First-principles data

[PBE0-D3(BJ)//ωB97X-D3(BJ)] gas-phase dissociative ionization e⁻ + YEtCl2 → YCl2⁺ + C2H5 + 2 e⁻ (remark: not checked against measurements): reaction threshold energy from thermochemistry at 0 K = 9.28 eV
[r2SCAN-D4//ωB97X-D3(BJ)] electron ionization of gaseous WF5(NCO) with neutral loss of WF5 to leave NCO⁺ and 2 free electrons (remark: not checked against measurements): reaction threshold energy from thermochemistry at 0 K = 15.79 eV
[B2GP-PLYP-D3(BJ)//ωB97X-D3(BJ)] dissociative attachment (e + LaH → La + H⁻, gas phase) (remark: not checked against measurements; includes a large, rough spin-orbit shift; spin-contaminated; an atom's spin-orbit lowering may be too small): reaction threshold energy from thermochemistry at 0 K = 2.08 eV
[r2SCAN-D4//ωB97X-D3(BJ)] gas-phase ion-pair formation e⁻ + PH2(tBu) → PH(tBu)⁺ (rearranged) + H⁻ + e⁻ (remark: not checked against measurements): reaction threshold energy from thermochemistry at 0 K = 9.24 eV
[r2SCAN-D4//ωB97X-D3(BJ)] gas-phase ion-pair formation e⁻ + GeH2Et2 → GeHEt2⁺ + H⁻ + e⁻ (remark: not checked against measurements): reaction threshold energy from thermochemistry at 0 K = 9.45 eV
[PBE0-D3(BJ)//ωB97X-D3(BJ)] dissociative ionization of gas-phase NHCl2 by electron impact to give NCl2⁺ + H + 2e⁻ (remark: not checked against measurements): reaction threshold energy from thermochemistry at 0 K = 13.28 eV
[CCSD(T)//ωB97X-D3(BJ)] gas-phase ion-pair formation e⁻ + InMe2(OSiH3) → InMe(OSiH3)⁺ + CH3⁻ + e⁻ (remark: not checked against measurements): reaction threshold energy from thermochemistry at 0 K = 9.37 eV
[r2SCAN-D4//ωB97X-D3(BJ)] gas-phase dissociative electron attachment e⁻ + ZnEt(NHMe) → ZnEt + NHMe⁻ (remark: not checked against measurements): reaction threshold energy from thermochemistry at 0 K = 2.71 eV
[CCSD(T)//ωB97X-D3(BJ)] gas-phase ion-pair formation e⁻ + SnMe(NMe2) → SnMe⁺ + NMe2⁻ + e⁻ (remark: not checked against measurements): reaction threshold energy from thermochemistry at 0 K = 9.09 eV
[CCSD(T)//ωB97X-D3(BJ)] the gas-phase dissociative ionization e⁻ + AlH2Ph → AlH2 + Ph⁺ + 2 e⁻ (remark: not checked against measurements): reaction threshold energy from thermochemistry at 0 K = 12.25 eV
[PBE0-D3(BJ)//ωB97X-D3(BJ)] electron ionization of gaseous ScH2(OH) with neutral loss of ScH2 to leave OH⁺ and 2 free electrons (remark: not checked against measurements): reaction threshold energy from thermochemistry at 0 K = 18.39 eV
[B2GP-PLYP-D3(BJ)//ωB97X-D3(BJ)] gas-phase ion-pair formation e⁻ + SiH2(py) → SiH(py)⁺ + H⁻ + e⁻, py: pyridine (remark: not checked against measurements): reaction threshold energy from thermochemistry at 0 K = 8.33 eV
[B2GP-PLYP-D3(BJ)//ωB97X-D3(BJ)] gas-phase dissociative electron attachment e⁻ + GeMe(OH)3 → GeMe(OH)2⁻ + OH (remark: not checked against measurements): reaction threshold energy from thermochemistry at 0 K = 2.75 eV
[CCSD(T)//ωB97X-D3(BJ)] gas-phase dissociative electron attachment e⁻ + SnH(OMe) → Sn(OMe)⁻ + H (remark: not checked against measurements): reaction threshold energy from thermochemistry at 0 K = 1.72 eV
[PBE0-D3(BJ)//ωB97X-D3(BJ)] the gas-phase dissociative ionization e⁻ + SiH2F2 → SiHF2 + H⁺ + 2 e⁻ (remark: not checked against measurements): reaction threshold energy from thermochemistry at 0 K = 17.50 eV
[r2SCAN-D4//ωB97X-D3(BJ)] gas-phase dissociative electron attachment e⁻ + Rh(C5Me5)(C2H4) → Rh(C2H4) + C5Me5⁻ (remark: not checked against measurements): reaction threshold energy from thermochemistry at 0 K = 2.12 eV